Simulation summary

At the r²SCAN+rVV10 level, the NiAl<sub>12</sub> (001) surface (Im-3, #204) (11.2 Å thick layer) shows a surface energy of 1.17 J/m².

At the PBEsol level, the ZrNi<sub>5</sub>B<sub>2</sub> (100) surface (Immm, #71) (6.7 Å thick layer) shows a surface energy of 2.74 J/m².